{"compound": "Mg2TiGeO6", "space_group": "R3", "method": "DFT-r2SCAN", "bulk modulus [GPa]": 183}
{"compound": "Pt8Zn", "space_group": "I4/mmm", "method": "DFT-r2SCAN", "bulk modulus [GPa]": 257}
{"compound": "Ba5AcZn2Ta4O18", "space_group": "No. 10", "method": "DFT-r2SCAN", "bulk modulus [GPa]": 157}
{"compound": "Pb4SF6", "space_group": "No. 166", "method": "r²SCAN+rVV10", "bulk modulus [GPa]": 75}
{"compound": "Se2S", "space_group": "No. 5", "method": "DFT-r2SCAN", "bulk modulus [GPa]": 13}
{"compound": "Ca3Bi2Al2O3", "space_group": "No. 155", "method": "DFT-r2SCAN", "bulk modulus [GPa]": 53}
{"compound": "Cs2BiInS4", "space_group": "No. 13", "method": "r²SCAN+rVV10", "bulk modulus [GPa]": 46}
{"compound": "LaBe3CoAlO7", "space_group": "No. 159", "method": "r²SCAN+U", "bulk modulus [GPa]": 159}